{"compound": "LiAlC4N4", "space_group": "P-43m, #215", "method": "SCAN+rVV10", "effective mass of electrons [m_e]": 1.86}
{"compound": "AgAlSiSe4", "space_group": "I-4, #82", "method": "optB88-vdW", "cell volume per atom [Å³ per atom]": 25.1}